orthorhombic Rb₂Ag₂ZrS₄ (rubidium silver zirconium sulfide) in C222, orthorhombic; r²SCAN+rVV10 shifted to the HSE06 gap; long-wavelength refractive index: 2.19; ion-clamped dielectric constant: 4.78; refractive index at 589 nm: 2.30; optical birefringence (λ → ∞): 0.061; Δn at 589 nm: 0.068; Abbe number: 14
rhombohedral K₂CaGeCl₆ in R3, rhombohedral; r²SCAN+rVV10; K 3p orbital occupancy per atom: 6.0; band center ε_3p − E_VBM of occupied K states: -12.33 eV; Ge 4s orbital occupancy per atom: 2.0; band center ε_4s − E_VBM of occupied Ge states: -5.38 eV; Ge 4p orbital occupancy per atom: 1.5; Cl 3p orbital occupancy per atom: 5.6
Zr4NiGa in I422; DFT-r2SCAN; R(450 nm): 56 %; R(550 nm): 56 %; R(633 nm): 57 %; R(650 nm): 58 %
cubic PdPtCuAl intermetallic in F4̄3m, cubic; DFT-r2SCAN; plasma frequency ω_p: 7.04 eV; RMS Fermi velocity: 8.25 ×10⁵ m/s; product of electrical resistivity ρ and carrier mean free path λ: 8.81 ×10⁻¹⁶ Ω m²
tetragonal Ba₂Zn₂SbAsF₂ in P4mm, tetragonal; DFT-r2SCAN; calculated direct gap E_g^dir: 0.13 eV; calculated E_gap with SO coupling: 0.00 eV
C8H8CuN14O4 in P21/c; r²SCAN+rVV10; d_NN(Cu–N): 1.97 Å
monoclinic Ba₆O₅Se in C2/m, monoclinic; r²SCAN shifted to the HSE06 gap; refractive index at 589 nm at 16° to the c axis: 2.07; refractive index along the b axis at 589 nm: 2.08; 589 nm refractive index along an indicatrix axis inclined at 36° to a: 2.08
Ca3PdAl3Si2 in P-62m; DFT-r2SCAN; N(E_F): 0.35 per eV per atom